crystal & space group & system & method & result \\
\hline
Sr2RuSnO6 & C2/m & -0.5% uniaxial strain along [100] & DFT (PBEsol) & longest distance from Sn to its first shell of neighbours 2.066 Å; mean transverse strain 0.163 % \\
orthorhombic Sn$_7$Si$_3$ & Imm2 & (001) in-plane biaxial strain of +1% & DFT (PBEsol) & longest distance from Sn to its first shell of neighbours 3.165 Å; strain normal to the (001) plane -1.261 % \\
orthorhombic CuSn$_4$ & Ccce & (001) in-plane biaxial strain of +2% & DFT (PBE) & longest distance from Sn to its first shell of neighbours 3.412 Å; strain normal to the (001) plane -1.702 % \\
orthorhombic SnSi$_2$Ge$_3$ & Imm2 & under uniaxial strain of -0.5% in the [001] direction & r2SCAN meta-GGA & longest distance from Sn to its first shell of neighbours 2.642 Å; mean transverse strain 0.136 % \\
orthorhombic SnGeSe$_2$ & Pmc2$_1$ & (001) in-plane biaxial strain of +1% & rev-vdW-DF2 & longest distance from Sn to its first shell of neighbours 2.832 Å; strain normal to the (001) plane -0.439 % \\
orthorhombic Ag$_2$InSn & Cmmm & (010) in-plane biaxial strain of -1% & r2SCAN meta-GGA & longest distance from Sn to its first shell of neighbours 3.123 Å; strain normal to the (010) plane 0.804 % \\
monoclinic SnGeSiS$_6$ & Cc & (001) in-plane biaxial strain of -1% & r2SCAN meta-GGA & longest distance from Sn to its first shell of neighbours 2.445 Å; strain normal to the (001) plane 0.838 % \\
Ag5CuSn2 & Pmm2 & +1% uniaxial strain along [010] & r2SCAN meta-GGA & longest distance from Sn to its first shell of neighbours 3.057 Å; mean transverse strain -0.367 % \\